{"formula": "PtNi3GeSi3", "sg": "Pm", "case": "+1.2% biaxial strain in the (010) plane", "xc": "PBEsol", "mean density of states in a window of roughly ±0.2 eV centred on EF [states/eV per atom]": 0.334, "E_strained − E_unstrained [meV atom⁻¹]": 2.329, "mean in-plane stress σ∥ (positive = tensile) [GPa]": 1.997}
{"formula": "VPtS4 (vanadium platinum sulfide)", "sg": "P2/m", "xc": "PBE", "mean density of states in a window of roughly ±0.2 eV centred on EF [states/eV per atom]": 0.439, "electron spin polarization in an energy window around EF [%]": 68.47, "largest local magnetic moment (spin contribution) [μB]": 1.503}
{"formula": "Hg3Se2Te", "sg": "P-3m1", "case": "on the lattice of Pb3Se2Te", "xc": "MS2", "mean density of states in a window of roughly ±0.2 eV centred on EF [states/eV per atom]": 0.626}
{"formula": "Ni3Pb2", "sg": "R-3m", "xc": "MS2", "mean density of states in a window of roughly ±0.2 eV centred on EF [states/eV per atom]": 0.715}
{"formula": "PdNiSn2 intermetallic", "sg": "Pmn21", "xc": "PBEsol", "mean density of states in a window of roughly ±0.2 eV centred on EF [states/eV per atom]": 0.265}
{"formula": "MoAl intermetallic", "sg": "Cmmm", "xc": "revTPSS", "mean density of states in a window of roughly ±0.2 eV centred on EF [states/eV per atom]": 0.549, "mean Fermi speed [10⁵ m/s]": 6.203}
{"formula": "MgAlCH", "sg": "P4/mmm", "case": "-0.75% uniaxial strain along [110]", "xc": "PBEsol", "mean density of states in a window of roughly ±0.2 eV centred on EF [states/eV per atom]": 0.112, "E_strained − E_unstrained [meV atom⁻¹]": 0.290, "uniaxial stress σ (positive in tension) [GPa]": -1.153}
{"formula": "Ti2SeS", "sg": "Imm2", "xc": "r2SCAN", "mean density of states in a window of roughly ±0.2 eV centred on EF [states/eV per atom]": 0.175, "mean Fermi speed [10⁵ m/s]": 2.471}
{"formula": "HgSbSe2", "sg": "R-3m", "xc": "PBEsol", "mean density of states in a window of roughly ±0.2 eV centred on EF [states/eV per atom]": 0.514, "mean Fermi speed [10⁵ m/s]": 6.714}
{"formula": "Sr2RuSnO6 (strontium ruthenium tin oxide)", "sg": "I4/m", "case": "-1% biaxial strain in the (100) plane", "xc": "BLYP", "remark": "not the ground state", "mean density of states in a window of roughly ±0.2 eV centred on EF [states/eV per atom]": 0.412, "electron spin polarization in an energy window around EF [%]": -99.71, "largest local magnetic moment (spin contribution) [μB]": 1.351}
{"formula": "PdZnAl6 intermetallic", "sg": "Pmmm", "case": "-1% uniaxial strain along [100]", "xc": "PBEsol", "mean density of states in a window of roughly ±0.2 eV centred on EF [states/eV per atom]": 0.338, "E_strained − E_unstrained [meV atom⁻¹]": 0.367, "uniaxial stress σ (positive in tension) [GPa]": -0.602}
{"formula": "Sn2C3Si3", "sg": "Cm", "case": "+2.25% uniaxial strain along [001], other dimensions held", "xc": "SCAN", "mean density of states in a window of roughly ±0.2 eV centred on EF [states/eV per atom]": 0.125}